Simulation summary

At the r2SCAN+rVV10 level, the reaction Ti-O + HCl → Ti-Cl + H-O of one molecule with one Ti-O bond in SrTiO3 in non-crystalline form (final state, representative 2.12 Å Ti–O bond, attacked Ti with 5 O neighbours, leaving O with 2 Ti + 2 Sr neighbours at 97°, 100°, 134° to the bond) (remark: a learned potential made the glass; other bonds change too; the molecule falls apart with no barrier) shows a Bader effective charge of the Ti being attacked of 2.20 e, a Bader charge q(O) of the leaving atom of -1.35 e, a partial charge (Bader) on the molecule's Cl of -0.74 e and a net Bader charge on the transferring H of 0.61 e.